First-principles data

PBE0@PBE run on lead(II) selenite, atomically thin sheet, -1.5% in-plane biaxial strain finished: ionization energy = 7.2 eV
DFT-PBE run on ZrSnS4, atomically thin sheet finished: ionization energy = 6.6 eV
HSE06@PBE run on KBiCl4, atomically thin sheet finished: ionization energy = 8.1 eV
DFT-PBE run on moly disulfide, atomically thin sheet, uniaxial strain εxx = +1.5%, x ∥ shortest lattice vector finished: ionization energy = 5.9 eV
rev-vdW-DF2 run on germanium(II) selenide, atomically thin sheet finished: ionization energy = 4.7 eV
r²SCAN+rVV10 run on MnBiSbTe4, sheet, +2.4% biaxial strain in its plane finished: ionization energy = 5.0 eV
r²SCAN+D4 run on gallium monosulfide, atomically thin sheet, -1.2% in-plane biaxial strain finished: ionization energy = 6.5 eV
DFT-HSE06 run on BiAs5Se2Te7, atomically thin sheet finished: ionization energy = 5.3 eV
HSE06@PBE run on PbBi2Te4, atomically thin sheet finished: ionization energy = 5.5 eV
DFT-r2SCAN run on SnSSe, atomically thin sheet (remark: doubtful) finished: ionization energy = 6.6 eV
DFT-HSE06 run on BiSbTe3, atomically thin sheet, +1.5% in-plane biaxial strain (remark: doubtful) finished: ionization energy = 5.5 eV
DFT-PBEsol run on HSnPO3, atomically thin sheet, +2.25% in-plane uniaxial strain perpendicular to the shortest lattice vector, other dimensions fixed finished: ionization energy = 6.1 eV
DFT-PBEsol run on BiCl3, sheet finished: ionization energy = 7.7 eV
DFT-r2SCAN run on ScInSe2Te, atomically thin sheet (remark: doubtful) finished: ionization energy = 5.3 eV
DFT-r2SCAN run on chromium oxide bromide, atomically thin sheet, +1.5% in-plane biaxial strain finished: ionization energy = 6.0 eV
HSE03 run on Bi2SSeTe, atomically thin sheet (remark: doubtful) finished: ionization energy = 6.6 eV
DFT-HSE06 run on stannic sulfide, atomically thin sheet finished: ionization energy = 7.3 eV
HSE06@PBE run on GeBi2Te4, atomically thin sheet, uniaxially strained in-plane by -1.6%, normal to a shortest lattice vector finished: ionization energy = 5.4 eV
PBE0@PBE run on PbZnSe2, atomically thin sheet, +3% in-plane biaxial strain (remark: doubtful) finished: ionization energy = 6.9 eV
DFT-HSE06 run on Ge2SbAlS5, atomically thin sheet (remark: doubtful) finished: ionization energy = 4.9 eV
DFT-PBEsol run on ZrSSe, sheet, +1% biaxial strain in its plane (remark: doubtful) finished: ionization energy = 5.9 eV
DFT-PBEsol run on Sn2SiS6, atomically thin sheet finished: ionization energy = 6.5 eV
DFT-r2SCAN run on CdPSe3, sheet (remark: doubtful) finished: ionization energy = 5.9 eV
HSEsol run on Bi5SbTe9, atomically thin sheet, +0.5% in-plane biaxial strain finished: ionization energy = 5.7 eV
DFT-PBEsol run on WMoS4, atomically thin sheet, +1.5% in-plane biaxial strain finished: ionization energy = 5.8 eV
DFT-PBEsol run on elemental phosphorus, atomically thin sheet, uniaxial Δa/a0 = +1.6% at fixed transverse dimensions, with a the shortest lattice vector finished: ionization energy = 4.9 eV
revPBE+D3(BJ) run on In2GaAlSe6, atomically thin sheet finished: ionization energy = 5.4 eV
DFT-HSE06 run on Bi3SbTe6, sheet, +1.2% biaxial strain in its plane finished: ionization energy = 5.6 eV
AM05 run on RuMnCl6, atomically thin sheet (remark: doubtful) finished: ionization energy = 5.9 eV
HSE06@PBE run on GeBiSbS4, atomically thin sheet, +0.5% in-plane biaxial strain (remark: doubtful) finished: ionization energy = 6.0 eV
WC run on plumbous oxide, atomically thin sheet finished: ionization energy = 4.3 eV
DFT-PBE run on V2MoO8, atomically thin sheet, uniaxial strain εxx = +0.5%, x ∥ shortest lattice vector (remark: doubtful) finished: ionization energy = 8.4 eV